First-principles data

AlGa₄P₄As (Imm2) (+1.6% biaxial strain in the (010) plane) was studied in PBEsol, where its calculated direct band gap equals 1.188 eV.
TlKS (P3m1) was studied in LDA, where its calculated direct band gap equals 1.617 eV.
Li2MgZnAs2 (P-4m2) was studied in GAM, where its calculated direct band gap equals 0.823 eV.
Within PBEsol, WSc₆O₁₂ (R3̄) (+5.4% shear strain between [1-100] and [0001]) is found to have a calculated direct band gap of 3.296 eV.
PdSeO3 (P21/m) (-2.4% biaxial strain in the (001) plane, other dimensions held) was studied in r²SCAN, where its calculated direct band gap equals 1.514 eV.
Within GW (G0W0 from HSE06), lanthanum orthotantalate (LaTaO₄) (C2/c) is found to have a calculated direct band gap of 6.399 eV.
Within DSH+SOC, Cd₂Pb₂S₃Se (R3̄m) is found to have a calculated direct band gap of 1.069 eV.
SnPtS₂Se (C2/m) was studied in DD-RSH-CAM, where its calculated direct band gap equals 1.971 eV.